Simulation summary

Formula; Space group; System; Theory; Remark; Result
AgCu6VMo5O24; P1; -; r2SCAN+U; -; "modulus of rigidity (G) 25 GPa; E 67 GPa"
Pt₈Si₂B; C2/m; (111̄) face; r2SCAN; -; surface formation energy 1.75 J/m²
Lu₃S₄; I4/mmm; -; r2SCAN; -; "modulus of rigidity (G) 57 GPa; E 140 GPa"
Rb₂CuTaTe₄; Fddd; -; TASK; -; excess of the minimum direct energy gap over E_g (DFT, TASK functional) 0.25 eV
alpha-sodium ferrite; -; -; r2SCAN+U; without scattering by spins; "a-axis lattice thermal conductivity κ_lat at 300 K (r2SCAN+U, phonon BTE) 13.79 W/m·K; κ_lat,b (300 K, BTE, r²SCAN+U) 13.79 W/m·K; phonon thermal conductivity in the c direction at 300 K from the BTE with r2SCAN+U force constants 7.44 W/m·K; maximum directional κ_L at 300 K from the r2SCAN+U phonon Boltzmann transport equation 13.79 W/m·K; directionally averaged isotopically pure lattice thermal conductivity κ_lat at 300 K from the Boltzmann transport equation with r²SCAN+U 11.70 W/m·K"
PmHg₂Te; Cmcm; -; linear response in r2SCAN; -; EPC constant λ 0.77
Cs₃SbS₃; P2₁3; (221) face; r2SCAN+rVV10; -; surface formation energy 0.31 J/m²
Ga₃SiO₆; R3̄; -; r2SCAN; -; "crystal density 5.50 g cm⁻³; energy above the lowest-energy combination of other phases 332 meV atom⁻¹; cohesive energy 5.00 eV per atom; density of states at the Fermi level 0.14 per eV per atom"
CuHg₂AlSe₄; I4̄; -; r2SCAN+rVV10; -; "crystal density 6.75 g cm⁻³; energy above the lowest-energy combination of other phases 7 meV atom⁻¹; cohesive energy 3.01 eV per atom"
D03 FeCo₃; -; -; r2SCAN; -; "largest atomic magnetic moment 2.94 Bohr magnetons; saturation magnetic polarisation J_s 2.24 T; magnitude of the spin polarisation of the Fermi-level density of states 71 %; energy of the lowest non-ferromagnetic order relative to the ferromagnetic state 290 meV per magnetic atom"
Sr5Sn2As6; Pbam; temperature: 300, mass of: Sr, mass: 40.1; Boltzmann equation in r2SCAN+rVV10, with Sr's mass set to 40.1; -; "average lattice thermal conductivity at 300 K (BTE, r2SCAN) with the atomic mass of one element changed 2.14 W/m·K; largest principal value of the r2SCAN BTE lattice thermal conductivity tensor at 300 K with the mass of one element artificially altered 3.41 W/m·K; r2SCAN BTE phonon thermal conductivity κ_ph in the direction of poorest heat conduction at 300 K, with one element assigned a different mass 1.48 W/m·K; ratio of κ_ph along the most conductive direction to that along the least conductive at 300 K with one element assigned a different mass (Boltzmann transport, r²SCAN meta-GGA) 2.31; orientationally averaged lattice thermal conductivity κ_l at 300 K with monoisotopic elements and mass substitution on one species (Peierls–Boltzmann equation, r2SCAN) 2.15 W/m·K; average frequency-normalised phonon broadening at 300 K from Boltzmann transport in r2SCAN with a modified mass for one element 1.46 %"
Sc₃PdAl₃Si₂; P6̄2m; -; r2SCAN; -; "London magnetic penetration depth of the defect-free crystal (r2SCAN plus any SOC correction) 74 nm; clean-limit coherence length (r2SCAN, with any SOC correction) 867 nm; electron–phonon coupling constant times mean square phonon energy (r2SCAN, including any spin–orbit correction) 327 meV²; ω_log (r2SCAN, with any SOC correction) 24.5 meV"
La₄SnTe₃; Cmmm; -; r2SCAN; -; total magnetic moment per atom 0.00 μB/atom
NaPt₄Cd₈; I4/mmm; -; r2SCAN; -; mean atomic volume 19.9 Å^3/atom
Y6CN2; C2/m; -; r2SCAN; -; "modulus of rigidity (G) 36 GPa; E 94 GPa"
Mo₂CdC; P6₃/mmc; -; r2SCAN; -; total magnetic moment per atom 0.00 μB/atom